DFT results

We ran r2SCAN+rVV10 on a 2D slab of rhombohedral SbI₃ (R3̄) (3 layers) and found that its hole eff. mass (directional harmonic avg.) is 4.219 m0. We ran PBE on ScNbO4 (Pc) and found that its hole eff. mass (directional harmonic avg.) is 2.301 m0.